First-principles data

We ran HSE06-D3(BJ)//r²SCAN+rVV10 on the reaction O-Ti(OiPr)3* → O-Ti(OH)(OiPr)2* + MeCH=CH2 (alkene elimination; following O-H* + Ti(OiPr)4 → O-Ti(OiPr)3* + iPrOH; the grafted Ti is bonded to one O and one OH of the surface) on hydroxylated anatase TiO₂(001) surface with a terminal OH density of 4.7 nm⁻² (1.28 nm² cell) (remark: not checked against measurements) and found that its reaction energy ΔEr to the isolated products is 1.25 eV, its energy of reaction to the separated products, best of the sites examined is 1.00 eV, its energy of reaction to the adsorbed products (desorption not included) is 0.61 eV and its desorption energy of the gas-phase product is 0.64 eV.

When the reaction SiF2I* → SiF2* + I* on Si-terminated HfSi(210) (axes b < c < a) is calculated with RPBE//rev-vdW-DF2 (remark: not checked against measurements), the reaction energy for separately adsorbed reactants and products is -0.06 eV.

When decomposition of adsorbed Al(CH₃CH(CH₂)CH₃)3 to Al(CH₃CH(CH₂)CH₃)2* + CH₃CH(CH₂)CH₃* on the Al-terminated NiAl(100) slab is calculated with rev-vdW-DF2 (remark: this method puts whole depositions too far uphill), the reaction energy for separately adsorbed reactants and products is -0.98 eV.

When Pt(c-CCHCHCHCH)* → Pt* + c-CCHCHCHCH* on Pt(111) is calculated with optB88-vdW//rev-vdW-DF2 (remark: this method puts whole depositions too far uphill; an adsorbate's ring lies on the surface, and has nearly left its metal), the reaction energy for separately adsorbed reactants and products is 0.67 eV.